Computed values

According to RPBE//rev-vdW-DF2, the reaction BH2F* → BHF* + H* on Mo(321) (remark: not checked against measurements) has a Δ_rE for separately adsorbed species of -0.55 eV.
At the rev-vdW-DF2//r²SCAN+rVV10 level, the reaction Ru(cymene)(chd) → C16H21Ru* + H* (by C-H scission; Ru(cymene)(chd) = (1,3-cyclohexadiene)(p-cymene)ruthenium) at a full inhibitor layer of butanethiol (bound by BuSH → C4H9S* + ½ H2; 5.7 per nm²), less one molecule per cell, on clean Ru(0001) (supercell area of 1.57 nm²) (remark: not checked against measurements) shows a reaction energy before product desorption, relative to the separated reactants of 0.26 eV.
At the HSE06-D3(BJ)//r²SCAN+rVV10 level, the reaction [C2H3O2]* + Hf(MeCp)2Me(OMe) → Me* + [C2H3O2]Hf(MeCp)2(OMe) (Hf(MeCp)2Me(OMe) = methoxo(methyl)bis(methylcyclopentadienyl)hafnium) at a full inhibitor layer of acetic acid (bound by AcOH + OH* → C2H3O2* + H2O; 3.4 per nm²) on amorphous SiO2 surface bearing 4.1 OH groups per nm² (supercell area of 1.45 nm²) (remark: not checked against measurements; one patch of a glass that a learned potential made; the separated products may be too high; the slab has a lower form) shows a reaction energy from the separated reactants to the separated products of -0.59 eV.
At the rev-vdW-DF2//r²SCAN+rVV10 level, the reaction Ru(C6H6)(chd) → Ru(C6H6)* + chd (Ru(C6H6)(chd) = (benzene)(1,3-cyclohexadiene)ruthenium) on amorphous Si3N4 with 4.3 NH2 and 4.3 NH per nm² (1.16 nm² cell) (remark: not checked against measurements; its edge-sharing tetrahedra may be unusually reactive; one patch of a glass that a learned potential made; the slab has a lower form) shows a reaction energy from the separated reactants to the separated products of 1.70 eV.
According to RPBE//r²SCAN+rVV10, the etch step (*Si)GeHCl2 → *SiCl + GeHCl(g) (GeHCl leaving) on Si(111), with one H on each top Si atom (1.15 nm² cell) (remark: not checked against measurements) has a reaction energy to the adsorbed products, before desorption of 0.81 eV.
At the r²SCAN+rVV10//rev-vdW-DF2 level, the reaction CH2CHC* + O* → CHCHC* + OH* on the Ir(111) surface (remark: not checked against measurements) shows a Δ_rE for separately adsorbed species of 0.29 eV.
At the optB88-vdW//r²SCAN+rVV10 level, the reaction O-H* + HfCp(NMe2)3 → O-Hf(C5H5)(NMe2)2* + HNMe2 (HfCp(NMe2)3 = (cyclopentadienyl)tris(dimethylamido)hafnium) at a full inhibitor layer of benzenethiol (bound by PhSH + OH* → C6H5S* + H2O; 4.2 per nm²) on amorphous HfO2 surface bearing 6.7 OH groups per nm² (supercell area of 1.19 nm²) (remark: not checked against measurements; a surface atom is drawn up, over an unknown barrier; one patch of a glass that a learned potential made; the separated products may be too high) shows a reaction energy from the separated reactants to the separated products of 0.38 eV.